Calculated properties

At the vdW-DF-cx level, Sc₃Pd₂Hg (space group No. 123) shows a computed band-gap energy of 0.0 eV.

At the DFT-PBEsol level, Nb₃VO₈ (space group No. 47) (uniaxial [100] strain of -1.6%) shows a computed band-gap energy of 0.0 eV.

At the r2SCAN+D3(BJ) level, WTiS2Se2 (space group P3m1) shows a computed band-gap energy of 0.0 eV.

At the DFT-HSE06 level, hexagonal Gd2O3 (space group P-3m1) (+1.5% biaxial strain in the (10-10) plane, other dimensions held) (remark: doubtful: the k-points may have missed a band edge, or a crossing of bands) shows a computed band-gap energy of 5.5 eV. In experiments on unstrained Gd2O3 (Ia-3), the band gap is 5.3 eV (approximate).

According to HISS+SOC, ordered Ba₀.₅Ca₀.₅Ta₀.₅Nb₀.₅O₃ (space group No. 216) (uniaxial [001] strain of +3%) has a computed band-gap energy of 0.0 eV.

At the PBEsol+DMFT level, Ti₆Ga₂Se (space group No. 225) shows a computed band-gap energy of 0.2 eV.

According to HSEsol, HfZrPdS₆ (space group No. 1) (ε_biax = +2% in the (010) plane, all other strains zero) has a computed band-gap energy of 1.5 eV.

According to HSE06+D3, orthorhombic CHN (space group Imm2) has a computed band-gap energy of 8.1 eV.

At the PBEsol+DMFT level, NaPrRuH₆ (space group No. 129) (remark: 4f levels left out) shows a computed band-gap energy of 2.3 eV.

At the r2SCAN+SOC level, Ca2Cu2BiSb (space group P-4m2) shows a computed band-gap energy of 0.0 eV.

According to DFT-PBEsol, Ti2ScN (space group R3m) (on the lattice of Ti2InN) has a computed band-gap energy of 0.0 eV.

According to DFT-r2SCAN, RhCo₂Cu₂Al₅ (space group No. 12) has a computed band-gap energy of 0.0 eV.

At the rVV10 level, C₄H₅BrN₂O (space group No. 2) (at a pressure of 3 GPa) shows a computed band-gap energy of 3.3 eV.

At the DFT-HSE06 level, Tm2PdPtP2 (space group P-4m2) (remark: doubtful) shows a computed band-gap energy of 0.4 eV.

According to PBEsol+D3(BJ), Ga₆AsSb₅ (space group No. 25) has a computed band-gap energy of 0.0 eV.

At the DD-r2SCANH level, Xe (space group No. 225) shows a computed band-gap energy of 10.1 eV. As measured, Xe (solid, Fm-3m) has a band gap of 9.33 eV.